Computed values

Hf3Au4Al2 [C2/m, monoclinic] | r2SCAN | orbital-resolved DOS at E_F for Hf 5d (eV⁻¹ per Hf atom) 0.99 | orbital-resolved DOS at E_F for Au 5d (eV⁻¹ per Au atom) 0.12 | orbital-resolved DOS at E_F for Al 3p (eV⁻¹ per Al atom) 0.31
CaLaFeVO6 [P1, triclinic] | HSE06 | calculated E_g 2.63 eV
CePd2As2 [I4/mmm] | r2SCAN | orbital-resolved DOS at E_F for Ce 5d (eV⁻¹ per Ce atom) 0.31 | orbital-resolved DOS at E_F for Ce 4f (eV⁻¹ per Ce atom) 0.35 | orbital-resolved DOS at E_F for Pd 4d (eV⁻¹ per Pd atom) 0.17 | orbital-resolved DOS at E_F for As 4s (eV⁻¹ per As atom) 0.031 | orbital-resolved DOS at E_F for As 4p (eV⁻¹ per As atom) 0.20
NiPtTaO6 [P42nm, tetragonal] | r2SCAN+U | elastic stiffness constant C11 246 GPa | elastic stiffness constant C12 187 GPa | elastic stiffness constant C13 152 GPa | elastic stiffness constant C33 394 GPa | elastic stiffness constant C44 75.3 GPa | elastic stiffness constant C66 179 GPa
IrSn [P6/mmm] | r2SCAN | optical reflectivity R at 450 nm 47 % | optical reflectivity R at 550 nm 58 % | optical reflectivity R at 633 nm 59 % | optical reflectivity R at 650 nm 59 %
Sc4NiRh2Zn [R-3m, rhombohedral] | r2SCAN | orbital-resolved DOS at E_F for Sc 3d (eV⁻¹ per Sc atom) 0.48 | orbital-resolved DOS at E_F for Ni 3d (eV⁻¹ per Ni atom) 0.52 | orbital-resolved DOS at E_F for Rh 4d (eV⁻¹ per Rh atom) 0.37 | orbital-resolved DOS at E_F for Zn 3d (eV⁻¹ per Zn atom) 0.009
RbBeScSe3 [Cmcm] | r2SCAN+rVV10 shifted to the HSE06 gap | index of refraction for a-polarized light (589 nm) 2.65 | n_b(589 nm) 2.35 | RI at 589 nm (along c) 2.56
C14H20Cl4N2O4U [P-1, triclinic] | r2SCAN+rVV10 | hole mass 14° off [10−1] 15 m₀
Sr4PbTe5 [I4/mmm, tetragonal] | r2SCAN+rVV10 | energy spacing of the two uppermost valence bands 0.46 eV
Na4BaBr6 [Cmcm, orthorhombic] | r2SCAN+rVV10 | formation enthalpy -1.99 eV/atom
Sr2CaAuN [P4/mmm] | r2SCAN+rVV10 | EFG tensor eigenvalue V_zz for Sr -21.1 ×10²¹ V/m² | EFG asymmetry parameter η at the Sr site 0.07 | abs(C_Q) for Sr 155 MHz | highest zero-field quadrupole resonance frequency of the Sr nuclei 25.9 MHz | EFG tensor eigenvalue V_zz for Ca -12.6 ×10²¹ V/m² | EFG asymmetry parameter η at the Ca site 0.00
NaCuMgF6 [P312] | r2SCAN | copper 3d occupation number per atom 8.7 | occupied Cu 3d band centre relative to the VBM -3.03 eV | fluorine 2p occupation number per atom 5.7 | occupied F 2p band centre relative to the VBM -1.82 eV
BaRhCuSb2 [P4/nmm, tetragonal] | r2SCAN | average Bader volume of Ba 25.4 Å^3 | average Bader volume of Rh 22.0 Å^3 | average Bader volume of Cu 16.9 Å^3 | average Bader volume of Sb 26.6 Å^3
Ra2YUO6 [I4/m, tetragonal] | r2SCAN+U | m_e* (∥ ab) 4.5 m₀ | effective electron mass in the c direction 3.8 m₀
Li2CuIBr2 [Cmc21, orthorhombic] | r2SCAN+rVV10 | average electron effective mass 0.34 m₀
KSbB2O6 [Cc] | r2SCAN shifted to the HSE06 gap | index of refraction at 589 nm for light polarized 13° from the c-axis 1.63 | n_b(589 nm) 1.70 | refractive index at 589 nm for light polarized at 48° to a 1.72
Hf3NbB4 [Amm2] | r2SCAN | B–B nearest-neighbor distance 1.87 Å | minimum Nb–B interatomic distance 2.45 Å | minimum Hf–B interatomic distance 2.49 Å
La2Pd6Ga [P-3m1, trigonal] | r2SCAN | imaginary part of the dielectric constant due to interband transitions at 3 eV 14 | imaginary part of the dielectric constant due to interband transitions at 5 eV 8.9
La2ZrPd9 [P4/mmm, tetragonal] | r2SCAN | imaginary part of the dielectric constant due to interband transitions at 0.5 eV 21 | imaginary part of the dielectric constant due to interband transitions at 0.75 eV 6.3 | imaginary part of the dielectric constant due to interband transitions at 1 eV 3.2 | imaginary part of the dielectric constant due to interband transitions at 1.25 eV 3.1 | imaginary part of the dielectric constant due to interband transitions at 1.5 eV 5.0 | imaginary part of the dielectric constant due to interband transitions at 2 eV 27
BaCa2RhIn [P4/mmm] | r2SCAN | optical reflectivity R at 450 nm 39 % | optical reflectivity R at 550 nm 44 % | optical reflectivity R at 633 nm 45 % | optical reflectivity R at 650 nm 45 %
HfTiN [Pmn21] | r2SCAN | abs. cross section per particle volume (small sphere in water, 400–700 nm) 15 μm²/μm³ | abs. cross section per particle volume (small sphere in water, 700–1350 nm) 6.9 μm²/μm³
Zr2VAl3 [R-3m, rhombohedral] | r2SCAN | bulk modulus 119 GPa
SrPd3Sn2 [P6/mmm, hexagonal] | r2SCAN | optical reflectivity R at 450 nm 49 % | optical reflectivity R at 550 nm 44 % | optical reflectivity R at 633 nm 55 % | optical reflectivity R at 650 nm 54 %
C2H8AgN2O4Re [P-1, triclinic] | r2SCAN+rVV10 | G 8.9 GPa | Young's modulus of elasticity 23.7 GPa | Poisson coefficient 0.33 | mass per unit volume 3.84 g/cm^3 | bulk modulus B 21.5 GPa | A_U 1.3
CaRhSi2 [Pnma] | r2SCAN | imaginary part of the dielectric constant due to interband transitions at 0.5 eV 33 | imaginary part of the dielectric constant due to interband transitions at 0.75 eV 29 | imaginary part of the dielectric constant due to interband transitions at 1 eV 32 | imaginary part of the dielectric constant due to interband transitions at 1.25 eV 32 | imaginary part of the dielectric constant due to interband transitions at 1.5 eV 23 | imaginary part of the dielectric constant due to interband transitions at 2 eV 18
Ti3TaTe8 [R-3m, rhombohedral] | r2SCAN+rVV10 | orbital-resolved DOS at E_F for Ti 3d (eV⁻¹ per Ti atom) 0.92 | orbital-resolved DOS at E_F for Ta 5d (eV⁻¹ per Ta atom) 1.06 | orbital-resolved DOS at E_F for Te 5s (eV⁻¹ per Te atom) 0.006 | orbital-resolved DOS at E_F for Te 5p (eV⁻¹ per Te atom) 0.13
6H-perovskite Ba3ErRu2O9 | r2SCAN | valence-band separation E_v1 − E_v2 within the VBM spin channel 0.08 eV
RbCuThSe3 [Cmcm] | r2SCAN+rVV10 | average electron effective mass 0.96 m₀
La2GeS5 [P21/c, monoclinic] | r2SCAN | average Bader volume of La 20.9 Å^3 | average Bader volume of Ge 12.6 Å^3 | average Bader volume of S 27.5 Å^3
Tl5S2I [I4/mcm] | r2SCAN+rVV10 | formation enthalpy -0.48 eV/atom
Zr6PTe2 [P-62m, hexagonal] | r2SCAN | unscreened Drude plasma energy 1.97 eV | smallest eigenvalue of the unscreened plasma frequency tensor 1.72 eV | lowest plasmon excitation energy 18.09 eV | negative of the ratio of the real to the imaginary part of the permittivity at 633 nm 0.02 | total solar absorptance of an opaque surface 43 % | T_vis of a 10 nm film 19 %
Ag3NbO4 [C2/c, monoclinic] | r2SCAN | minimum Nb–O interatomic distance 1.85 Å | minimum Ag–O interatomic distance 2.15 Å